First-principles data

compound	method	remark	result
reaction Pt(CH3)2(Cp)* → Pt(CH3)2* + (Cp)* on Si-terminated PtSi(011) (axes b < a < c)	rev-vdW-DF2	the barrier may be too low, as DFT didn't follow the whole path	imaginary frequency of the transition state (magnitude, rigid slab) 54 cm^-1; transition-state net Bader charge of the adsorbate -1.49 e; ZPE correction to Ea,fwd -0.04 eV
the reaction AlHI* → AlH* + I* on Al/Ir-terminated IrAl(110)	rev-vdW-DF2	-	imaginary frequency of the transition state (magnitude, rigid slab) 40 cm^-1; transition-state net Bader charge of the adsorbate 0.70 e
the reaction Mo(CH2CHCH2)Cp(CO)2* → Mo(CH2CHCH2)(CO)2* + (Cp)* on Mo(321)	rev-vdW-DF2	-	imaginary frequency of the transition state (magnitude, rigid slab) 67 cm^-1; transition-state net Bader charge of the adsorbate -3.30 e; ZPE correction to Ea,fwd -0.09 eV